First-principles data

Within r2SCAN, a gallium vacancy (VGa) in zinc-blende GaAs (μ_tot(q = -1) = 2 μB, μ_tot(q = -2) = 1 μB) is found to have a mass-weighted atomic displacement between the relaxed -1 and -2 charge states of 2.23 amu^½ Å and a maximum atomic displacement between charge states -1 and -2 of 0.09 angstrom. Within HISS, the germanium–vacancy pair (GeSi–VSi) in diamond cubic Si (total spin moment of 0 μB in the 0 charge state and 1 μB in the -1 charge state, with a metastable structure in the -1 charge state) (remark: the spin is unsure) is found to have a mass-weighted atomic displacement between the relaxed 0 and -1 charge states of 3.94 amu^½ Å and a maximum atomic displacement between charge states 0 and -1 of 0.36 angstrom. interstitial H near the interface of Hf0.5Zr0.5O2/SiO2 on Si(001) (1.4 Å into the amorphous Hf0.5Zr0.5O2 from interface 3, the second interface of SiO2 with Hf0.5Zr0.5O2, bonded to 1 O at charge +1, bonded to 2 Hf + 1 Zr at charge -1) was studied in HSE06 (remark: one site in one model; includes a wider rearrangement of the stack; its depth differs with its charge; this method missed its lab check; includes rebonding), where its ΔQ between the relaxed geometries of charge states +1 and -1 equals 10.2 amu^½ Å. Within r2SCAN, the copper interstitial (Cu(i)) in monoclinic HfO2 (μ_tot(q = 0) = 1 μB, μ_tot(q = -1) = 0 μB) (remark: one charge is never the lowest (negative U)) is found to have a mass-weighted atomic displacement between the relaxed 0 and -1 charge states of 2.59 amu^½ Å and a maximum atomic displacement between charge states 0 and -1 of 0.16 angstrom. Within HSE06, W on Si's site in zinc-blende SiGe in F-43m (an ordered alloy, net spin 2 μB at charge 0 and 1 μB at charge -1) (remark: the same atoms are lower as another defect; the spin is unsure) is found to have a mass-weighted atomic displacement between the relaxed 0 and -1 charge states of 0.84 amu^½ Å and a maximum atomic displacement between charge states 0 and -1 of 0.04 angstrom. Within r2SCAN, a silver-for-zinc substitution (AgZn) in B4 ZnO (μ_tot(q = +1) = 2 μB, μ_tot(q = 0) = 1 μB) (remark: one charge would lose its carrier to a band) is found to have a mass-weighted atomic displacement between the relaxed +1 and 0 charge states of 4.44 amu^½ Å and a maximum atomic displacement between charge states +1 and 0 of 0.33 angstrom. A gallium-for-silicon substitution (GaSi) in 4H-SiC (hexagonal Si site, spin moment 1 μB in charge state 0 and 0 μB in charge state -1) was studied in HISS, where its mass-weighted atomic displacement between the relaxed 0 and -1 charge states equals 1.19 amu^½ Å and its maximum atomic displacement between charge states 0 and -1 equals 0.11 angstrom. Within r2SCAN, a sulfur-for-nitrogen substitution (SN) in β-Si3N4 (at the N site with 3 Si neighbors (average distance 1.73 Å), spin moment 0 μB in the +1 charge state and 1 μB in the 0 charge state) (remark: one charge is never the lowest (negative U)) is found to have a mass-weighted atomic displacement between the relaxed +1 and 0 charge states of 4.88 amu^½ Å and a maximum atomic displacement between charge states +1 and 0 of 0.84 angstrom. A tellurium-for-oxygen substitution (TeO) in β-Ga2O3 (at the O site with 3 Ga neighbors (average distance 1.91 Å), spin moment 0 μB in the +4 charge state and 1 μB in the +3 charge state) was studied in HSE06 (remark: the same atoms are lower as another defect; one charge is never the lowest (negative U)), where its mass-weighted atomic displacement between the relaxed +4 and +3 charge states equals 5.67 amu^½ Å and its maximum atomic displacement between charge states +4 and +3 equals 0.79 angstrom. A nitrogen vacancy (VN) in 2H-AlN (μ_tot(q = -1) = 0 μB, μ_tot(q = -2) = 1 μB) was studied in DD-r²SCAN (remark: the spin is unsure), where its mass-weighted atomic displacement between the relaxed -1 and -2 charge states equals 2.93 amu^½ Å and its maximum atomic displacement between charge states -1 and -2 equals 0.25 angstrom. An osmium-for-gallium substitution (OsGa) in wurtzite GaN (μ_tot(q = +3) = 2 μB, μ_tot(q = +2) = 1 μB) was studied in HSE06, where its mass-weighted atomic displacement between the relaxed +3 and +2 charge states equals 1.73 amu^½ Å and its maximum atomic displacement between charge states +3 and +2 equals 0.08 angstrom. Within DD-r²SCAN, the rhodium interstitial (Rh(i)) in α-Al2O3 in No. 167 (total spin moment of 0 μB in the +3 charge state and 1 μB in the +2 charge state, with a metastable structure in the +2 charge state) is found to have a mass-weighted atomic displacement between the relaxed +3 and +2 charge states of 1.50 amu^½ Å and a maximum atomic displacement between charge states +3 and +2 of 0.19 angstrom. Within HSE06, near-interfacial H_i defect in an a-HfO2/a-In3GaZn2O8 stack (depth of 0.6 Å in amorphous HfO2 from interface 1, 1 O neighbor(s) in charge state +1, 2 Hf and 1 Zn neighbor(s) in charge state -1) (remark: one site in one model; one charge is only metastable; this method missed its lab check; includes rebonding) is found to have a ΔQ between the relaxed geometries of charge states +1 and -1 of 10.3 amu^½ Å. A gallium vacancy complexed with the hydrogen interstitial (V(Ga)–H(i)) in InGaZnO4 in No. 10 (ordered-cation model, N↑ − N↓ equivalent to 1 μB at q = +1 and 0 μB at q = 0) was studied in r2SCAN (remark: one charge is never the lowest (negative U); the spin is unsure), where its mass-weighted atomic displacement between the relaxed +1 and 0 charge states equals 3.38 amu^½ Å and its maximum atomic displacement between charge states +1 and 0 equals 0.28 angstrom. Within HSE06, a hafnium vacancy (VHf) in zircon-type HfSiO4 (μ_tot(q = +1) = 1 μB, μ_tot(q = 0) = 0 μB) is found to have a mass-weighted atomic displacement between the relaxed +1 and 0 charge states of 2.60 amu^½ Å and a maximum atomic displacement between charge states +1 and 0 of 0.16 angstrom. A rhodium-for-zirconium substitution (RhZr) in monoclinic ZrO2 (μ_tot(q = -1) = 0 μB, μ_tot(q = -2) = 1 μB) was studied in HSE06 (remark: one charge is never the lowest (negative U)), where its mass-weighted atomic displacement between the relaxed -1 and -2 charge states equals 2.55 amu^½ Å and its maximum atomic displacement between charge states -1 and -2 equals 0.31 angstrom. Within HISS, a phosphorus-for-oxygen substitution (PO) in bixbyite In2O3 (μ_tot(q = +4) = 1 μB, μ_tot(q = +3) = 0 μB) (remark: it has rearranged away from the named sites; one charge is never the lowest (negative U)) is found to have a mass-weighted atomic displacement between the relaxed +4 and +3 charge states of 8.97 amu^½ Å and a maximum atomic displacement between charge states +4 and +3 of 0.74 angstrom. Within r2SCAN, the platinum interstitial (Pt(i)) in alpha-quartz SiO2 in No. 154 (μ_tot(q = +2) = 0 μB, μ_tot(q = +1) = 1 μB) is found to have a mass-weighted atomic displacement between the relaxed +2 and +1 charge states of 6.24 amu^½ Å and a maximum atomic displacement between charge states +2 and +1 of 0.43 angstrom. Ga vacancy near the pseudomorphic Al0.5Ga0.5N/GaN(0001) interface (6.0 Å from interface 2 into the Al0.5Ga0.5N facing the N-polar (000-1) face of GaN, bonded to 4 N) was studied in HSE06 (remark: one site in one model; the defect moves or rebonds away from this site; this method missed its lab check; includes rebonding), where its ΔQ between the relaxed geometries of charge states +3 and 0 equals 11.3 amu^½ Å. Within HISS, an oxygen vacancy (VO) in hexagonal La2O3 (at the O site with 6 La neighbors (average distance 2.73 Å), spin moment 1 μB in the +1 charge state and 0 μB in the 0 charge state) is found to have a mass-weighted atomic displacement between the relaxed +1 and 0 charge states of 2.09 amu^½ Å and a maximum atomic displacement between charge states +1 and 0 of 0.08 angstrom. Within HSE06, oxygen vacancy near the a-Al2O3/a-InGaZn4O7 interface (distance to interface 2 = 3.9 Å, in a-Al2O3, Al coordination number 4) (remark: one site in one model; one charge is only metastable; a nearby site is lower; a lower state of another sort isn't counted; a lower structure may be missing; this method missed its lab check; includes rebonding) is found to have a ΔQ between the relaxed geometries of charge states +2 and 0 of 12.9 amu^½ Å. Within HSE06, an O vacancy near an interface of the HfO2/SiO2/Si(001) stack (1.1 Å deep in amorphous HfO2 from its first interface with SiO2, interface 2, site bonded to 3 Hf) (remark: one site in one model; a metastable level; this method missed its lab check) is found to have a ΔQ between the relaxed geometries of charge states +1 and 0 of 5.2 amu^½ Å. Within HSE06, oxygen vacancy near the a-Al2O3/a-In3GaZn2O8 interface (z = 0.6 Å into a-In3GaZn2O8 (z = 0 at interface 2), bonding neighbors: 1 Al, 1 Ga, 1 In) (remark: one site in one model; one charge is only metastable; the glass itself may hold the carrier; not converged with the cell's size; a lower structure may be missing; this method missed its lab check; includes rebonding) is found to have a ΔQ between the relaxed geometries of charge states +2 and 0 of 21.7 amu^½ Å. nitrogen vacancy near the Si4O5N2/Si(001) interface (distance to interface 1 = 3.4 Å, in a-Si4O5N2, Si coordination number 3) was studied in HSE06 (remark: one site in one model; the defect moves or rebonds away from this site; includes a wider rearrangement of the stack; this method missed its lab check; includes rebonding), where its ΔQ between the relaxed geometries of charge states +1 and 0 equals 11.0 amu^½ Å. Within HISS, Cu on C's site in C in Fd-3m (net spin 2 μB at charge -1 and 1 μB at charge -2) is found to have a mass-weighted atomic displacement between the relaxed -1 and -2 charge states of 0.73 amu^½ Å and a maximum atomic displacement between charge states -1 and -2 of 0.07 angstrom. Pt on Ge's site in diamond-cubic Ge in Fd-3m (net spin 1 μB at charge +1 and 0 μB at charge 0) was studied in HISS (remark: the spin is unsure), where its mass-weighted atomic displacement between the relaxed +1 and 0 charge states equals 2.67 amu^½ Å and its maximum atomic displacement between charge states +1 and 0 equals 0.10 angstrom. an N vacancy near the interface of pseudomorphic Al0.25Ga0.75N on GaN(0001) (6.2-Å depth in GaN relative to interface 2, (000-1) (N-polar) GaN face adjoining Al0.25Ga0.75N, bonded to 4 Ga atoms) was studied in HSE06 (remark: one site in one model; this method missed its lab check), where its ΔQ between the relaxed geometries of charge states +3 and +1 equals 7.6 amu^½ Å. a silicon vacancy (V_Si) near the interface of SiO2 with (001)-oriented Si0.75Ge0.25 coherently strained to silicon (depth in Si0.75Ge0.25 = 0.6 Å relative to interface 2, first-shell neighbours 2×O, 2×Si) was studied in HSE06 (remark: one site in one model; one charge is only metastable; includes a wider rearrangement of the stack; not converged with the cell's size; this method missed its lab check; includes rebonding), where its ΔQ between the relaxed geometries of charge states 0 and -2 equals 7.7 amu^½ Å. Within HSE06, a missing N atom near the SiO2-on-Si3N4 interface (distance to interface 2 = 6.2 Å, in a-Si3N4, Si coordination number 3) (remark: one site in one model; the glass itself may hold the carrier; a nearby site is lower; a lower state of another sort isn't counted; includes a wider rearrangement of the stack; not converged with the cell's size; this method missed its lab check; includes rebonding) is found to have a ΔQ between the relaxed geometries of charge states +3 and +1 of 13.7 amu^½ Å.